Simulation summary

1. baddeleyite-type HfO2, manganese at the hafnium position (Mn_{Hf}), net spin 3 μB at charge 0 and 4 μB at charge -1: HSE06 (remark: from an extrapolated curve; such barriers missed their lab check, and real ones can be far lower) classical activation energy for electron capture at charge 0, from the CC diagram 1.20 eV
2. Ge, rhodium at a substitutional site (Rh_{Ge}), net spin 0 μB at charge +1 and 1 μB at charge 0: HISS (remark: the carrier changes its orbital on the way; from an extrapolated curve; such barriers missed their lab check, and real ones can be far lower) classical activation energy for electron capture at charge +1, from the CC diagram 0.62 eV, Eb,p (classical, CC diagram, q = 0 before capture) 0.07 eV
3. beta-Si3N4, silicon self-interstitial (Si_{i}), net spin 1 μB at charge -3 and 0 μB at charge -4, in a metastable form at charge -4: DD-r²SCAN (remark: an unsure charge correction; such barriers missed their lab check, and real ones can be far lower) classical activation energy for electron capture at charge -3, from the CC diagram 0.00 eV, nonradiative electron capture barrier in the Marcus approximation, charge state -3 before capture 0.00 eV
4. GaN, silicon at the gallium position neighboring the nitrogen vacancy (Si_{Ga}–V_{N}), net spin 1 μB at charge +3 and 0 μB at charge +2, in a metastable form at charge +2: HISS (remark: one charge is never the lowest (negative U); the pair isn't bound at some charges; from an extrapolated curve; such barriers missed their lab check, and real ones can be far lower) classical activation energy for electron capture at charge +3, from the CC diagram 1.21 eV
5. InGaZnO4 [P2/m], oxygen vacancy neighboring the oxygen vacancy (V_{O}–V_{O}), with its cations ordered, on the O site with 3 In + 1 Zn neighbours at a mean 2.12 Å and the O site with 3 In + 1 Zn neighbours at a mean 2.12 Å, net spin 1 μB at charge +1 and 0 μB at charge 0, in a metastable form at charge 0: r²SCAN (remark: one charge is never the lowest (negative U); one charge would lose its carrier to a band; such barriers missed their lab check, and real ones can be far lower) classical activation energy for electron capture at charge +1, from the CC diagram 0.39 eV, Eb,p (classical, CC diagram, q = 0 before capture) 0.31 eV
6. baddeleyite (ZrO2), tellurium at the oxygen position (Te_{O}), on the O site with 3 Zr neighbours at a mean 2.09 Å, net spin 1 μB at charge +3 and 0 μB at charge +2, in a metastable form at charge +3: HISS (remark: it has rearranged away from the named sites; one charge is never the lowest (negative U); the host also self-traps holes; such barriers missed their lab check, and real ones can be far lower) Eb,p (classical, CC diagram, q = +2 before capture) 0.74 eV, hole capture barrier from Marcus theory (initial charge state +2) 0.50 eV
7. β-Ga2O3 [C2/m], interstitial N, net spin 1 μB at charge 0 and 0 μB at charge -1, in a metastable form at charge -1: HISS (remark: such barriers missed their lab check, and real ones can be far lower) classical activation energy for electron capture at charge 0, from the CC diagram 0.06 eV, nonradiative electron capture barrier in the Marcus approximation, charge state 0 before capture 0.05 eV
8. α-quartz SiO2, oxygen vacancy (V_{O}), net spin 0 μB at charge 0 and 1 μB at charge -1: HSE06 (remark: the same atoms are lower as another defect; from an extrapolated curve; such barriers missed their lab check, and real ones can be far lower) classical activation energy for electron capture at charge 0, from the CC diagram 0.45 eV, nonradiative electron capture barrier in the Marcus approximation, charge state 0 before capture 0.44 eV
9. Si, interstitial iridium (Ir_{i}), net spin 1 μB at charge 0 and 0 μB at charge -1: r²SCAN (remark: the carrier changes its orbital on the way; such barriers missed their lab check, and real ones can be far lower) classical activation energy for electron capture at charge 0, from the CC diagram 0.12 eV, nonradiative electron capture barrier in the Marcus approximation, charge state 0 before capture 0.09 eV
10. ordered Hf0.5Zr0.5O2 [Pc], gallium at the hafnium position (Ga_{Hf}), net spin 1 μB at charge 0 and 0 μB at charge -1: HSE06 (remark: the same atoms are lower as another defect; the host also self-traps holes; from an extrapolated curve; such barriers missed their lab check, and real ones can be far lower) Eb,p (classical, CC diagram, q = -1 before capture) 0.02 eV, hole capture barrier from Marcus theory (initial charge state -1) 0.03 eV
11. zinc-blende Si0.5Ge0.5, interstitial carbon (C_{i}), an ordered alloy, net spin 0 μB at charge 0 and 1 μB at charge -1: DD-r²SCAN (remark: from an extrapolated curve; such barriers missed their lab check, and real ones can be far lower) Eb,p (classical, CC diagram, q = -1 before capture) 0.64 eV
12. alpha-Al2O3, aluminum vacancy (V_{Al}), net spin 2 μB at charge -1 and 1 μB at charge -2, in a metastable form at charge -1: HSE06 (remark: the carrier changes its orbital on the way; from an extrapolated curve; such barriers missed their lab check, and real ones can be far lower) Eb,p (classical, CC diagram, q = -2 before capture) 0.05 eV